Simulation summary

| Formula | Space group | observed | Functional | Result |
|---|---|---|---|---|
| Pb2HfF8 | C2/m | - | r²SCAN+rVV10 | density 6.78 g/cm³; energy above competing phases 63 meV/atom; cohesive energy 5.08 eV/atom |
| LaErO3 | Pnma | - | DFT (r2SCAN) | density 7.89 g/cm³; energy above competing phases 4 meV/atom |
| Ca3BN3 | P4/mmm | - | DFT (r2SCAN) | density 2.82 g/cm³; energy above competing phases -53 meV/atom; cohesive energy 5.10 eV/atom |
| Ta3B4 | Immm | density 13.6 g/cm³ (Nb3B4 type, X-ray) | DFT (r2SCAN) | density 13.49 g/cm³; cohesive energy 7.77 eV/atom; states at Fermi level 0.244 per eV per atom |
| NaLaSb | P6_3/mmc | - | DFT (r2SCAN) | density 5.19 g/cm³; energy above competing phases 149 meV/atom; cohesive energy 3.39 eV/atom; states at Fermi level 0.76 per eV per atom |
| rhombohedral Bi2Te3 | R-3m | density 7.7 g/cm³ (rhombohedral, 293 K) | optB86b-vdW | density 7.66 g/cm³; energy above competing phases -24 meV/atom |
| In2AlSb3 | I-4m2 | - | r²SCAN+rVV10 | density 5.26 g/cm³; energy above competing phases 8 meV/atom; cohesive energy 3.11 eV/atom |
| Ge3As2P | C2/m | - | r²SCAN+rVV10 | density 4.83 g/cm³; energy above competing phases 1 meV/atom; cohesive energy 3.68 eV/atom |
| Be2Si2As3P | C2 | - | DFT (r2SCAN) | density 3.73 g/cm³; energy above competing phases 4 meV/atom; cohesive energy 3.94 eV/atom |
| Hf2CN | R-3m | - | DFT (r2SCAN) | density 13.17 g/cm³; energy above competing phases 37 meV/atom; cohesive energy 7.81 eV/atom; states at Fermi level 0.21 per eV per atom |
| FeCoSi | Pnma | - | DFT (r2SCAN) | density 7.17 g/cm³; energy above competing phases 130 meV/atom; cohesive energy 4.94 eV/atom; states at Fermi level 0.63 per eV per atom |
| Ca4Zr4TiGe7O28 | P1 | - | DFT (r2SCAN) | density 4.27 g/cm³; energy above competing phases 15 meV/atom; cohesive energy 6.01 eV/atom |
| VO2(R) | - | density 4.65 g/cm³ (tetragonal, theoretical density); VO2 (P21/c): cohesive energy 5.96 eV per atom (heats of formation) | DFT (r2SCAN) | density 4.72 g/cm³; energy above competing phases 14 meV/atom; cohesive energy 6.08 eV/atom; states at Fermi level 0.43 per eV per atom |
| TaV2C | Cmcm | - | r²SCAN+rVV10 | density 10.45 g/cm³; energy above competing phases 41 meV/atom; cohesive energy 6.91 eV/atom; states at Fermi level 0.36 per eV per atom |
| rock salt KCl | Fm-3m | density 1.988 g/cm³ (sylvite, 298 K), cohesive energy 3.23 eV per atom (fcc) | DFT (r2SCAN) | density 1.99 g/cm³; energy above competing phases -341 meV/atom; cohesive energy 3.31 eV/atom |
| Ti2CP | P6_3/mmc | - | DFT (r2SCAN) | density 4.57 g/cm³; energy above competing phases 20 meV/atom; cohesive energy 6.22 eV/atom; states at Fermi level 0.61 per eV per atom |
| Ba2SrSeO6 | Fm-3m | - | DFT (r2SCAN) | density 6.07 g/cm³; energy above competing phases -46 meV/atom; cohesive energy 4.86 eV/atom |
| Sm16WZn7Sb32 | I-42m | - | r²SCAN+rVV10 | density 7.67 g/cm³ |
| Cs4ZnP2 | R-3m | - | DFT (r2SCAN) | density 3.62 g/cm³; energy above competing phases -119 meV/atom; cohesive energy 2.09 eV/atom |
| Ba8Co7O21 | Cc | - | r²SCAN+U | density 6.00 g/cm³; energy above competing phases 23 meV/atom |
| orthorhombic MoO3 | - | density 4.7 g/cm³ (298 K), cohesive energy 5.5367 eV per atom (rhombic, 0 K) | r²SCAN+rVV10 | density 4.83 g/cm³; energy above competing phases 24 meV/atom; cohesive energy 5.71 eV/atom |
| Ta3AlC2 MAX phase | - | density 12.2 g/cm³ (theoretical density from lattice parameters) | DFT (r2SCAN) | density 12.45 g/cm³; energy above competing phases -15 meV/atom; cohesive energy 7.77 eV/atom; states at Fermi level 0.07 per eV per atom |
| Hf2MoO6 | P21/c | - | r²SCAN+rVV10 | density 8.48 g/cm³; energy above competing phases 47 meV/atom; cohesive energy 7.30 eV/atom; states at Fermi level 0.07 per eV per atom |
| Pd4AuB | C2/m | - | DFT (r2SCAN) | density 12.27 g/cm³; cohesive energy 4.56 eV/atom; states at Fermi level 0.306 per eV per atom |
| Nb3WMo | C2/m | - | r²SCAN+rVV10 | density 10.99 g/cm³; energy above competing phases 3 meV/atom; cohesive energy 6.98 eV/atom; states at Fermi level 0.70 per eV per atom |
| rock-salt PbSe | Fm-3m | density 8.1 g/cm³ (300 K) | optB86b-vdW | density 8.15 g/cm³; energy above competing phases -307 meV/atom |
| MgHgZn2S4 | I-4 | - | DFT (r2SCAN) | density 4.62 g/cm³; energy above competing phases 23 meV/atom; cohesive energy 3.05 eV/atom |
| CsCl-type LiPd | - | - | DFT-PBEsol | density 7.42 g/cm³; energy above competing phases 42 meV/atom; states at Fermi level 0.38 per eV per atom |
| perovskite SmCrO3 | - | density 7.352 g/cm³ (perovskite, from unit-cell volume) | r²SCAN+U | density 7.34 g/cm³; energy above competing phases -99 meV/atom |
| ZrIr2Zn | Fm-3m | - | DFT (r2SCAN) | density 14.36 g/cm³; cohesive energy 6.09 eV/atom; states at Fermi level 0.075 per eV per atom |
| AuZnGa | F-43m | - | DFT (r2SCAN) | density 10.02 g/cm³; energy above competing phases -1 meV/atom; cohesive energy 2.79 eV/atom; states at Fermi level 0.32 per eV per atom |
| Ba2Ti3O8 | C2/m | Ba2Ti3O8 (phase not stated): density 5.91 g/cm³ | DFT (r2SCAN) | density 4.83 g/cm³; energy above competing phases 77 meV/atom; cohesive energy 6.47 eV/atom |